{"formula": "GaIn2Li3Te6", "sg": "I-42d", "case": "(105)-oriented surface", "xc": "DFT (r2SCAN)", "surface energy [J/m²]": 0.36}
{"formula": "nickel tantalate (NiTa2O6)", "sg": "Pbcn", "xc": "r²SCAN+U", "bulk modulus [GPa]": 201}
{"formula": "thortveitite-type scandium pyrogermanate", "xc": "r²SCAN+rVV10", "volume [Å³ per atom]": 12.4}
{"formula": "InSbSe3", "sg": "Pnma", "xc": "DFT (r2SCAN)", "electronic permittivity": 10.64}